A surface Al atom (bonded to 5 O, and to Br of the adsorbate; 2.0 Å below the adsorbate-free surface's top heavy atom) beside intact adsorbed HfBr4 on amorphous Al2O3 with a surface OH density of 7.2 nm⁻² (θ = 0.90 nm⁻²) was studied in HSE06 ΔSCF on r²SCAN+rVV10 geometries (remark: its lab check passed, but had no case like this; one small patch, and a learned potential made the glass; the surface is metastable, as it has a lower form; a bond of the surface opens), where its Al 2p3/2 core-level shift with respect to the substrate line equals 0.53 eV.

A surface Al atom (bonded to 6 Ni and 2 Al, and to N of the adsorbate; 0.4 Å above the adsorbate-free surface's top heavy atom) beside intact adsorbed Sn(NMe2)4 on bare NiAl(110) (coverage 1.08 per nm²) was studied in r²SCAN ΔSCF on r²SCAN+rVV10 geometries (remark: its lab check passed, but had no case like this; partly dissociated, with a bond stretched by over 18%), where its Al 2p3/2 core-level shift with respect to the substrate line equals 0.24 eV, its initial-state contribution to the Al 2p3/2 core-level shift relative to the substrate peak equals 0.30 eV and its relaxation contribution to the Al 2p3/2 chemical shift with respect to the substrate peak equals -0.06 eV.